{"compound": "GaAlRu₄La₄", "space_group": "C2", "system": "(100)-plane biaxial strain: +2.4%, cell clamped out of plane", "method": "AM05", "calculated band gap [eV]": 0.00}
{"compound": "KIrTe2", "space_group": "R-3m", "method": "GGA-PBEsol", "elastic constant C33 [GPa]": 48.77, "elastic constant C44 [GPa]": 20.51, "Poisson's ratio (Hill average)": 0.269, "longitudinal speed of sound in a polycrystal [km/s]": 3.350, "transverse speed of sound in a polycrystal [km/s]": 1.883, "elastic Debye temperature [K]": 207.0}
{"compound": "CuSiF6", "space_group": "P-31c", "system": "on the lattice of CuGeF6", "method": "r²SCAN", "mean distance to the nearest neighbour [Å]": 1.746, "mean distance from the Si site to its 6 nearest neighbours [Å]": 1.703}
{"compound": "GaAl3BP5", "space_group": "R3m", "system": "-1% biaxial strain in the (10-10) plane", "method": "HSE", "calculated smallest direct gap [eV]": 1.796}